Simulation summary

calcium-doped CuScO2 with a dopant concentration of 10^18.1 cm⁻³, annealed at 600 °C after growth at 650 °C, an anion share of 0.2, a copper share of 0.5 and a hydrogen partial pressure of 10^−1.5 bar
functional: HSE06 defect energies in mass-action equilibrium
remark: hydrogen from H2 or its compound with the anion, whichever gives it the lower chemical potential
log10 of the holes per cm³: 17.28

Al5 Sn1 Zr2 [P4/mmm, no. 123]
functional: r2SCAN meta-GGA
formation energy: -0.4 eV per atom

Ge2 P1 Rh4 Sb1 [Pm, no. 6]
functional: r2SCAN meta-GGA
net magnetic moment: 0.0 μB per atom

threefold-coordinated F next to Ge in ZrO2 at Δμ(O) = −3 eV
functional: VASP (HSE06 single points, Freysoldt)
depth of the first electron: 1.52 eV
relaxation energy of the first electron: 1.68 eV
optical depth of the first electron: 3.20 eV
binding energy: 0.137 eV

CrB-type niobium monoboride [Cmcm, no. 63]
functional: DFT (PBE)
formation energy: -0.8 eV per atom

LaNiSnH [Pnma]
functional: r2SCAN+rVV10
volume: 17 Å³ per atom

+1.5% strained Pt3Au/Ir(111) surface at 110 °C
functional: our DFT code (PBE)
lowest exchange energy with the second layer: 0.79 eV
M-CO stretch of atop CO: 483 cm⁻¹
C-O stretch of atop CO: 2070 cm⁻¹

P-doped Si(001) in Br ambient (Δμ_Br = −0.5 eV)
functional: VASP (PBE)
surface energy: 0.805 J/m²
clearing potential: -0.938 eV
mean surface stress: -0.0959 N/m
distance to a phase boundary: 0.40 eV
segregation energy: -1.05 eV

Ba2 Ge1 Si1 [Pmmn, no. 59]
functional: DFT (PBE)
density: 4.78 g/cm³
energy above competing phases: 8 meV/atom
cohesive energy: 3.54 eV/atom
states at Fermi level: 0.31 per eV per atom

Cu2 Pd1 [P-3m1, no. 164]
functional: DFT (PBE)
density: 9.75 g/cm³
cohesive energy: 3.64 eV/atom
states at Fermi level: 0.44 per eV per atom

Cl|Ge1Si2Ge2|H at −1% strain with 9×10¹² electrons per cm²
functional: our DFT code (LDA, charged gate)
gate voltage: -0.480 V
capacitance-equivalent thickness: 1.61 nm

AlN: AlN with 2 B and 1 Si added, and 2 Al removed, in charge state +2, structure 2bcab1
functional: our DFT code (PBEsol)
energy from the start: -2.47 eV

Gd1 K1 Na1 O5 Ta1 [P4/nmm, no. 129]
functional: r2SCAN meta-GGA
computed band gap: 3.7 eV

cation-first Ga3InPAs3/GaAs interface with GaAs under −0.5% strain
functional: DFT (PBEsol)
size of the barrier's strain: 1.41 %

tetragonal barium tetrafluorostannate
functional: r2SCAN+rVV10
density: 5.49 g/cm³
energy above competing phases: -40 meV/atom
cohesive energy: 4.93 eV/atom
measured: density 5.15 g/cm³ (tetragonal, X-ray density)

D022 tantalum trialuminide [I4/mmm, no. 139]
functional: r2SCAN+rVV10
formation energy: -0.4 eV per atom
measured: formation enthalpy -95.3 kJ/mol (298 K, Knudsen effusion mass spectrometry)

Al1 Ga1 Sb2 [P-4m2, no. 115]
functional: an optimally tuned hybrid with spin-orbit coupling
computed band gap: 0.9 eV

BaAgBi [P63/mmc]
functional: DFT (PBE)
formation energy: -0.7 eV per atom

As1 Si1 Ta1 [P4/nmm, no. 129], (001) surface
functional: r2SCAN+rVV10
surface energy: 1.2 J/m²

Ga4 Hf1 Mo2 [I4/mmm, no. 139]
functional: r2SCAN meta-GGA
volume: 16 Å³ per atom

SrSi4O9 [P-6c2], element: Sr
functional: PET-MAD, harmonic (on a structure that the potential relaxed and DFT didn't)
lowest optical phonon at Γ (negative if imaginary) by a learned potential: 84 cm⁻¹
highest phonon at Γ without the LO shift by a learned potential: 1143 cm⁻¹
lowest phonon among the waves that double the cell (negative if imaginary) by a learned potential: 30 cm⁻¹
most imaginary phonon (negative, or 0 if there is none) by a learned potential: 0 cm⁻¹
top of the phonon spectrum by a learned potential: 1169 cm⁻¹
mean phonon frequency by a learned potential: 513 cm⁻¹

B2 Ir3 Th1 [P6/mmm, no. 191]
functional: DFT-LDA
net magnetic moment: 0.0 μB per atom

Ge1 S4 Th5 [I4/mmm, no. 139]
functional: DFT (PBE)
volume: 24 Å³ per atom

Ca1 Si1 Zn1 [P6_3/mmc, no. 194], (0001) surface
functional: r2SCAN meta-GGA
work function: 1.6 eV